First-principles data

Crystal & Space group & System & Method & Remark & Result \\
\hline
In4As3P & Pmm2 & interstitial H & a hydrogen-like model (on r2SCAN+rVV10's band mass) & a hydrogen-like estimate & deepest defect energy level (above the VBM or below the CBM, whichever is closer) 0.00 eV; donor level below the CBM 0.00 eV \\
magnesium antimonide & P-3m1 & point defect Ge_Sb & a hydrogen-like model (on r2SCAN+rVV10's band mass) & a hydrogen-like estimate & deepest defect energy level (above the VBM or below the CBM, whichever is closer) 0.01 eV; Ge acceptor level above the valence band maximum 0.01 eV \\
BaSn2S3 & P21/m & interstitial H & r2SCAN+rVV10, against HSE06's band edges & - & deepest defect energy level (above the VBM or below the CBM, whichever is closer) 0.81 eV; donor level below the CBM 0.81 eV; acceptor level position above Ev 1.04 eV; H⁺ interstitial formation energy at the valence band edge 0.61 eV \\
As5Ba2Cs & Cmc21 & point defect H_i & r2SCAN+rVV10, against HSE06's band edges & - & deepest defect energy level (above the VBM or below the CBM, whichever is closer) 0.31 eV; donor level below the CBM 0.72 eV; acceptor level position above Ev 0.31 eV; H⁺ interstitial formation energy at the valence band edge 1.04 eV \\
Ba3S7Sn2 & P21/c & point defect K_Ba & r2SCAN+rVV10, against HSE06's band edges & - & deepest defect energy level (above the VBM or below the CBM, whichever is closer) 0.75 eV; donor level below the CBM 2.67 eV; acceptor level position above Ev 0.75 eV \\
tellurium tetrafluoride & P212121 & point defect Sb_Te & r2SCAN+rVV10, against HSE06's band edges & - & deepest defect energy level (above the VBM or below the CBM, whichever is closer) 2.49 eV; donor level below the CBM 3.39 eV; acceptor level position above Ev 2.49 eV; defect capture barrier Eb (classical) 0.45 eV; acceptor-related photoluminescence band maximum ħω_max 1.90 eV \\
ordered Ga0.75Al0.25P & I-42m & point defect Ag_Al & r2SCAN, against HSE06's band edges & - & deepest defect energy level (above the VBM or below the CBM, whichever is closer) 1.00 eV \\
Bi2BrO4Sm & P4/mmm & point defect Pb_Bi & r2SCAN, against HSE06's band edges & 4f levels left out & deepest defect energy level (above the VBM or below the CBM, whichever is closer) 0.68 eV; dopant acceptor ionisation energy from the valence-band edge 0.68 eV \\